Computed values

Crystal, Case, Theory, Remark, Result
structurally distorted (100)-oriented cubic TaN with a bare surface, "O atom (bonded to C and Al, and to Ta of the surface) of intact adsorbed AlMe2(OiPr), at a coverage of 0.65/nm²", r²SCAN on r²SCAN+rVV10 geometries, "the thin slab distorts; the surface is metastable, as it has a lower form", "Bader charge of O (ground state) -1.35 e; Bader charge of O (with the core hole, counting its charge) -0.80 e; adsorbate's gain of Bader electrons with the core hole (which overstates the charge transfer) 0.32"
oxygen vacancy near the Al2O3/Al0.25Ga0.75N(0001) interface, "1.1 Å into the amorphous Al2O3 from interface 1, the Ga face, (0001), of Al0.25Ga0.75N against Al2O3, total charge +2, reaction: H in the O vacancy + H on a nearby anion → the vacancy + H2", HISS, one path at one site in one model; not checked against measurements, reverse barrier 0.22 eV